DFT results

otherwise clean Ge(001)-2×1, reaction GeH3* → GeH2* + H* (decomposition of an adsorbed fragment; the group's H moves to a surface Ge atom that is bonded to its site, and its Ge atom bonds to a surface Ge atom that is bonded to its site) at neighbouring atoms of two dimers in one row (Ge-GeH3 and Ge-H), 2.56 nm² cell; HSE06-D3(BJ)//r²SCAN+rVV10 (remark: not checked against measurements; a state with two lone dangling bonds may have a lower, spin-polarized form); net energy change on reaction, ΔE: -0.04 eV
aqueous-phase [Cu(C6H12NO4)(H2O)], roughly tetrahedral, singlet, ligand bound by 1 alcohol OH, 1 amine N and 1 carboxyl O, protonated at alcohol O and coordinated alcohol O; ligand, in any protonation state: bicinate; ωB97M-V/SMD//B3LYP-D4 with no outer waters; Cu IAO atomic charge: 0.71 e; intrinsic atomic orbital charge on the bicinate ligand: -0.72 e; intrinsic atomic orbital (IAO) charge of the aqua ligand: 0.01 e; IAO charge on the most positive H: 0.423 e